Simulation summary

## W3B2 (Immm)
r2SCAN meta-GGA results
mean atoms-in-molecules (AIM) charge on W: 0.60 e
mean atoms-in-molecules (AIM) charge on B: -0.91 e

## C1 Ga1 Mn2 Y1 (Cmcm)
r2SCAN meta-GGA results
mean atoms-in-molecules (AIM) charge on Y: 1.80 e
mean atoms-in-molecules (AIM) charge on Mn: 0.34 e
mean atoms-in-molecules (AIM) charge on Ga: -0.85 e
mean atoms-in-molecules (AIM) charge on C: -1.64 e

## Ca1 Cu9 Zn2 (I4₁/amd)
r2SCAN meta-GGA results
mean atoms-in-molecules (AIM) charge on Ca: 1.44 e
mean atoms-in-molecules (AIM) charge on Cu: -0.18 e
mean atoms-in-molecules (AIM) charge on Zn: 0.09 e

## B1 Ga1 H1 O9 P2 Rb1 (P2₁/c)
r2SCAN meta-GGA results
mean atoms-in-molecules (AIM) charge on Rb: 0.91 e
mean atoms-in-molecules (AIM) charge on Ga: 2.13 e
mean atoms-in-molecules (AIM) charge on H: 0.60 e
mean atoms-in-molecules (AIM) charge on B: 2.45 e
mean atoms-in-molecules (AIM) charge on P: 3.90 e
mean atoms-in-molecules (AIM) charge on O: -1.54 e

## P2 Ta1 Ti2 (P4/mbm)
r2SCAN meta-GGA results
mean atoms-in-molecules (AIM) charge on Ti: 1.32 e
mean atoms-in-molecules (AIM) charge on Ta: 0.54 e
mean atoms-in-molecules (AIM) charge on P: -1.59 e

## Nb9 Ta2 (C2/m)
r2SCAN meta-GGA results
mean atoms-in-molecules (AIM) charge on Ta: -0.15 e
mean atoms-in-molecules (AIM) charge on Nb: 0.03 e

## Mg1 O1 Sc2 Ti1 (P4/mmm)
r2SCAN meta-GGA results
mean atoms-in-molecules (AIM) charge on Sc: 0.98 e
mean atoms-in-molecules (AIM) charge on Ti: -0.99 e
mean atoms-in-molecules (AIM) charge on O: -1.61 e

## Se3 V2 (C2/m)
r²SCAN+rVV10 results
mean atoms-in-molecules (AIM) charge on V: 1.18 e
mean atoms-in-molecules (AIM) charge on Se: -0.78 e

## Nb1 S6 Ti2 (C2/m)
r²SCAN+rVV10 results
mean atoms-in-molecules (AIM) charge on Ti: 1.82 e
mean atoms-in-molecules (AIM) charge on Nb: 1.93 e
mean atoms-in-molecules (AIM) charge on S: -0.93 e

## Br4 Ga1 Hg2 K1 (Fddd)
r²SCAN+rVV10 results
mean atoms-in-molecules (AIM) charge on K: 0.86 e
mean atoms-in-molecules (AIM) charge on Hg: -0.01 e
mean atoms-in-molecules (AIM) charge on Ga: 1.40 e
mean atoms-in-molecules (AIM) charge on Br: -0.56 e

## Ti5NiZn4 (P4/mmm)
r2SCAN meta-GGA results
mean atoms-in-molecules (AIM) charge on Ti: 1.05 e
mean atoms-in-molecules (AIM) charge on Ni: -1.30 e
mean atoms-in-molecules (AIM) charge on Zn: -0.99 e

## Ca2 Pd4 Sb3 Zn1 (P4̄m2)
r2SCAN meta-GGA results
mean atoms-in-molecules (AIM) charge on Ca: 1.46 e
mean atoms-in-molecules (AIM) charge on Pd: -0.73 e
mean atoms-in-molecules (AIM) charge on Zn: 0.30 e
mean atoms-in-molecules (AIM) charge on Sb: -0.10 e